Simulation summary

Within LAK on r²SCAN geometries, a Zn atom (bonded to 4 O; 2.83 Å from the defect) at an O vacancy (charge +2; the missing O was bonded to 1 In, 1 Ga and 2 Zn; nearest metals Ga at 2.4 Å, In at 2.5 Å, Zn at 2.5 Å, Zn at 2.8 Å and Ga at 3.2 Å) in InGaZnO4 in a low-density amorphous state at 5.53 g/cm³ (remark: such values missed their lab check; a learned potential made the glass) is found to have a nuclear quadrupole coupling constant C_Q of ⁶⁷Zn of -26.3 MHz.
A Zn atom (bonded to 5 O; to 4 O without the defect; 3.62 Å from the defect) at an O vacancy holding one H (charge -1; as H on metal; the missing O was bonded to 3 Ga and 1 Zn; nearest metals Ga at 2.0 Å, Ga at 2.2 Å, Ga at 2.4 Å, Zn at 2.4 Å and Ga at 3.0 Å) in amorphous indium gallium zinc oxide with an atomic ratio of In:Ga:Zn = 1:3:2 was studied in LAK on r²SCAN geometries (remark: such values missed their lab check; a learned potential made the glass; it may ionize in a larger cell; metals trap two of the electrons, and in HSE06 such forms are almost never as stable as charge +1; includes a lasting rearrangement of the glass), where its nuclear quadrupole coupling constant C_Q of ⁶⁷Zn equals -22.8 MHz.
A Zn atom (bonded to 4 O; 2.40 Å from the defect) at an O vacancy (charge 0; the missing O was bonded to 1 In and 3 Zn; nearest metals Zn at 1.7 Å, In at 1.9 Å, Zn at 2.1 Å, Zn at 2.4 Å and Zn at 3.2 Å) in amorphous In-Zn oxide (In:Zn = 1:3) was studied in r2SCAN (remark: such values missed their lab check; a learned potential made the glass; it may ionize in a larger cell; the sign means little, as η is near 1), where its nuclear quadrupole coupling constant C_Q of ⁶⁷Zn equals -25.9 MHz and its η_Q equals 0.94.
A Zn atom (bonded to 4 O; 3.46 Å from the defect) at an O vacancy holding two H (charge +2; as one H on metal and a hydroxyl; the missing O was bonded to 1 In and 2 Zn; nearest metals Zn at 1.9 Å, In at 2.2 Å, Zn at 2.4 Å, In at 3.1 Å and Zn at 3.6 Å) in amorphous indium gallium zinc oxide with an atomic ratio of In:Ga:Zn = 2:1:3 was studied in HSE06 on r²SCAN geometries (remark: such values missed their lab check; a learned potential made the glass), where its nuclear quadrupole coupling constant C_Q of ⁶⁷Zn equals 17.7 MHz.
A Zn atom (with a share of the trapped electrons; neighbours O at 1.93 and 1.98 Å; nearest metal Zn at 2.47 Å; 1.63 Å from the defect) at an O vacancy holding one H (charge -1; as H on metal; the missing O was bonded to 1 Ga and 3 Zn; nearest metals Zn at 1.4 Å, Zn at 1.4 Å, Zn at 1.6 Å, Zn at 3.4 Å and Zn at 3.4 Å) in amorphous indium gallium zinc oxide with an atomic ratio of In:Ga:Zn = 1:3:6 was studied in HSE06 on r²SCAN geometries (remark: such values missed their lab check; a learned potential made the glass; metals trap two of the electrons, and in HSE06 such forms are almost never as stable as charge +1), where its nuclear quadrupole coupling constant C_Q of ⁶⁷Zn equals 46.0 MHz and its η_Q equals 0.38.
Within r2SCAN, a Zn atom (with a share of the trapped electrons; neighbours O at 1.95, 1.97 and 1.99 Å; nearest metal Zn at 2.63 Å; 2.49 Å from the defect) at interstitial H (charge -1; as a hydroxyl; nearest metals Zn at 2.4 Å, Zn at 2.5 Å, Zn at 2.5 Å, Zn at 2.6 Å and Zn at 2.7 Å) in amorphous In-Zn oxide (In:Zn = 1:5) (remark: such values missed their lab check; a learned potential made the glass; metals trap two of the electrons, and in HSE06 such forms are almost never as stable as charge +1; includes a lasting rearrangement of the glass; the sign means little, as η is near 1) is found to have a nuclear quadrupole coupling constant C_Q of ⁶⁷Zn of 7.7 MHz and a η_Q of 0.98.
Within LAK on r²SCAN geometries, a Zn atom (bonded to 5 O; 3.70 Å from the defect) at an O vacancy holding one H (charge -1; as H on metal; the missing O was bonded to 1 In and 2 Zn; nearest metals Zn at 1.6 Å, Zn at 1.9 Å, In at 2.0 Å, Zn at 3.0 Å and Zn at 3.1 Å) in amorphous indium gallium zinc oxide with an atomic ratio of In:Ga:Zn = 1:1:2 (remark: such values missed their lab check; a learned potential made the glass; it may ionize in a larger cell; metals trap two of the electrons, and in HSE06 such forms are almost never as stable as charge +1) is found to have a nuclear quadrupole coupling constant C_Q of ⁶⁷Zn of -33.4 MHz.
Within r2SCAN, a Zn atom (bonded to 4 O; 3.05 Å from the defect) at interstitial H (charge -1; as a hydroxyl; nearest metals Zn at 2.3 Å, In at 2.5 Å, In at 2.6 Å, In at 2.8 Å and In at 2.8 Å) in a-InZnO (In:Zn = 1:1) (remark: such values missed their lab check; a learned potential made the glass; metals trap two of the electrons, and in HSE06 such forms are almost never as stable as charge +1; includes a lasting rearrangement of the glass; the sign means little, as η is near 1) is found to have a nuclear quadrupole coupling constant C_Q of ⁶⁷Zn of 12.3 MHz and a η_Q of 0.98.
Within HSE06 on r²SCAN geometries, a Zn atom (bonded to 3 O at 1.94 to 1.95 Å) in amorphous In-Zn oxide (In:Zn = 1:2) (defect-free, quenched sample 2) (remark: such values missed their lab check; a learned potential made the glass) is found to have a nuclear quadrupole coupling constant C_Q of ⁶⁷Zn of 48.4 MHz.
A Zn atom (neighbours O at 1.90, 2.01 and 2.03 Å; H at 1.57 Å; nearest metal Zn at 2.79 Å; 1.57 Å from the defect) at an O vacancy holding one H (charge -1; as H on metal; the missing O was bonded to 1 In, 1 Ga and 2 Zn; nearest metals Ga at 1.5 Å, In at 1.9 Å, Zn at 2.2 Å, In at 3.0 Å and In at 3.6 Å) in amorphous indium gallium zinc oxide with an atomic ratio of In:Ga:Zn = 2:1:2 was studied in r2SCAN (remark: such values missed their lab check; a learned potential made the glass; metals trap two of the electrons, and in HSE06 such forms are almost never as stable as charge +1), where its nuclear quadrupole coupling constant C_Q of ⁶⁷Zn equals 29.4 MHz and its η_Q equals 0.15.
A Zn atom (bonded to 5 O; 3.97 Å from the defect) at an O vacancy (charge 0; the missing O was bonded to 1 In and 3 Zn; nearest metals In at 1.5 Å, Zn at 1.5 Å, Zn at 2.4 Å, Zn at 2.9 Å and In at 3.5 Å) in amorphous In-Ga-Zn oxide (In:Ga:Zn = 5:1:6) was studied in LAK on r²SCAN geometries (remark: such values missed their lab check; a learned potential made the glass; it may ionize in a larger cell), where its nuclear quadrupole coupling constant C_Q of ⁶⁷Zn equals -27.6 MHz.
Within r2SCAN, a Zn atom (bonded to 4 O; 3.41 Å from the defect) at an O vacancy (charge +2; the missing O was bonded to 2 Ga and 2 Zn; nearest metals Ga at 2.1 Å, Zn at 2.4 Å, Zn at 2.8 Å, Ga at 3.0 Å and Zn at 3.4 Å) in a-GaZnO (Ga:Zn = 1:2) (remark: such values missed their lab check; a learned potential made the glass; includes a lasting rearrangement of the glass) is found to have a nuclear quadrupole coupling constant C_Q of ⁶⁷Zn of 24.6 MHz and a η_Q of 0.73.
A Zn atom (bonded to 4 O at 1.91 to 2.03 Å) in a-GaZnO (Ga:Zn = 1:5) (melt-quench model no. 1, without defects) was studied in LAK on r²SCAN geometries (remark: such values missed their lab check; a learned potential made the glass), where its nuclear quadrupole coupling constant C_Q of ⁶⁷Zn equals 13.9 MHz.
Within LAK on r²SCAN geometries, a Zn atom (bonded to 4 O; 3.55 Å from the defect) at interstitial H (charge -1; as H on metal; nearest metals Zn at 1.7 Å, In at 1.9 Å, Zn at 2.5 Å, In at 2.9 Å and Zn at 3.2 Å) in amorphous In-Ga-Zn oxide (In:Ga:Zn = 1:1:4) (remark: such values missed their lab check; a learned potential made the glass; usually not the lowest form at this charge) is found to have a nuclear quadrupole coupling constant C_Q of ⁶⁷Zn of -34.9 MHz.
Within HSE06 on r²SCAN geometries, a Zn atom (bonded to 3 O; to 4 O without the defect; 3.80 Å from the defect) at an O vacancy holding two H (charge +2; as one H on metal and a hydroxyl; the missing O was bonded to 2 In and 2 Zn; nearest metals Zn at 1.9 Å, In at 2.2 Å, In at 2.2 Å, Zn at 2.6 Å and Zn at 3.5 Å) in amorphous In-Ga-Zn oxide (In:Ga:Zn = 2:1:1) (remark: such values missed their lab check; a learned potential made the glass) is found to have a nuclear quadrupole coupling constant C_Q of ⁶⁷Zn of 52.1 MHz.